| compound | case | theory | remark | mean QTAIM charge of the cations in cation plane 25 [e] |
|---|---|---|---|---|
| tetragonal PbTiO3(001) film (space group P4mm) between two short-circuited SrO-terminated SrRuO3(001) electrodes | 25 cation planes thick, ending in TiO2, cubic perovskite SrRuO3 strained to fit the film, abrupt single-domain model, planes counted from the interface that the polarization points away from | r2SCAN+rVV10 | not checked against measurements | 2.28 |